{"compound": "rhombohedral ordered Sn0.2Ge0.2Si0.6", "space_group": "#160", "method": "r²SCAN", "ΔHf [eV per atom]": 0.11}
{"compound": "SnGe2C", "space_group": "R3m", "method": "DFT-LDA", "ΔHf [eV per atom]": 0.51}
{"compound": "Sc2N", "space_group": "R-3m", "method": "r²SCAN+rVV10", "remark": "doubtful: it includes the strain energy of another functional's geometry", "ΔHf [eV per atom]": -1.48}
{"compound": "IrCuAl2", "space_group": "Cmme", "method": "PET-MAD-S 1.6 (machine-learned potential)", "ΔHf [eV per atom]": -0.71}
{"compound": "tetragonal Ti2GeAsTe2", "space_group": "#115", "method": "HSE06+D3(BJ)", "ΔHf [eV per atom]": -0.75}
{"compound": "tetragonal Ba-Eu-Y compound BaEu4Y", "space_group": "#123", "method": "SevenNet-l3i5 (machine-learned potential)", "ΔHf [eV per atom]": 0.04}
{"compound": "Ag2ZnTiS3Te", "space_group": "Cm", "method": "HSE", "ΔHf [eV per atom]": -0.70}
{"compound": "tetragonal ordered InAs0.8Sb0.2", "space_group": "#82", "method": "DFT-LDA", "remark": "doubtful: it includes the strain energy of another functional's geometry", "ΔHf [eV per atom]": -0.17}
{"compound": "orthorhombic barium manganese oxide BaMnO2", "space_group": "#63", "method": "r²SCAN", "ΔHf [eV per atom]": -2.34}
{"compound": "tetragonal rhodium platinum nickel germanide RhPtNi2Ge2", "space_group": "#99", "method": "GGA-PBEsol", "ΔHf [eV per atom]": -0.45}
{"compound": "monoclinic NaZrAsO5", "space_group": "#15", "method": "HSE", "ΔHf [eV per atom]": -2.35}
{"compound": "Sr3SeTe2", "space_group": "Immm", "method": "GGA-PBEsol", "ΔHf [eV per atom]": -1.84}
{"compound": "monoclinic ordered SrCaMgSb0.5As0.5P", "space_group": "#8", "method": "r²SCAN+D3(BJ)", "ΔHf [eV per atom]": -1.25}
{"compound": "tetragonal ordered Ta0.25Nb1.75Pt", "space_group": "#107", "method": "r²SCAN", "ΔHf [eV per atom]": -0.43}
{"compound": "VWO5", "space_group": "P4/n", "method": "HSE06+D3(BJ)", "ΔHf [eV per atom]": -2.24}
{"compound": "tetragonal copper aluminum fluoride CuAlF4", "space_group": "#82", "method": "HSE", "remark": "doubtful: it relaxed to a cell whose proportions differ from the given one's by over 8%", "ΔHf [eV per atom]": -2.74}
{"compound": "tetragonal tungsten ruthenium silicide WRu5Si4", "space_group": "#123", "method": "r²SCAN", "ΔHf [eV per atom]": -0.55}
{"compound": "LiNbRhIn", "space_group": "F-43m", "method": "GGA-PBEsol", "ΔHf [eV per atom]": -0.39}
{"compound": "orthorhombic As2OS2", "space_group": "#36", "method": "r²SCAN+D3(BJ)", "ΔHf [eV per atom]": -0.43}
{"compound": "trigonal ordered Ba0.5Ca0.5HgAl", "space_group": "#164", "method": "r²SCAN", "ΔHf [eV per atom]": -0.46}
{"compound": "Mg2Cd3SSe4", "space_group": "R3m", "method": "GGA-PBEsol", "ΔHf [eV per atom]": -0.85}
{"compound": "Sr2AuAs", "space_group": "Fm-3m", "method": "SCAN", "remark": "doubtful: it includes the strain energy of another functional's geometry", "ΔHf [eV per atom]": -1.14}
{"compound": "orthorhombic ordered MgNi2As1.5P0.5", "space_group": "#38", "method": "r²SCAN", "ΔHf [eV per atom]": -0.38}
{"compound": "triclinic ZnGa2STeSe2", "space_group": "#1", "method": "PET-OMat-S (machine-learned potential)", "ΔHf [eV per atom]": -0.59}
{"compound": "cubic BaSrMgMoO6", "space_group": "#216", "method": "r²SCAN+D3(BJ)", "ΔHf [eV per atom]": -2.94}
{"compound": "orthorhombic niobium cobalt silicide Nb2CoSi2", "space_group": "#71", "method": "HSE", "ΔHf [eV per atom]": -0.67}
{"compound": "cubic lithium calcium iridium hydride LiCaIrH6", "space_group": "#216", "method": "DFT-LDA", "ΔHf [eV per atom]": -0.72}
{"compound": "rhombohedral ordered Mg0.4Zn0.6Te", "space_group": "#160", "method": "r²SCAN", "ΔHf [eV per atom]": -0.74}
{"compound": "monoclinic Sb2GeTe4", "space_group": "#12", "method": "DFT-LDA", "ΔHf [eV per atom]": -0.05, "expt.": "Sb2GeTe4 (layered tetradymite-like, R-3m): formation enthalpy = -79.14 kJ/mol (298 K, silver-saturated, extrapolated from 455-505 K, EMF of galvanic cells)"}
{"compound": "ZrTiPd", "space_group": "P4/mmm", "method": "SevenNet-l3i5 (machine-learned potential)", "ΔHf [eV per atom]": -0.48}
{"compound": "orthorhombic zirconium tungsten silicide Zr2WSi6", "space_group": "#21", "method": "r²SCAN+rVV10", "remark": "doubtful: it includes the strain energy of another functional's geometry", "ΔHf [eV per atom]": -0.44}
{"compound": "monoclinic CsKScBiTe4", "space_group": "#10", "method": "PET-MAD-S 1.6 (machine-learned potential)", "ΔHf [eV per atom]": -1.12}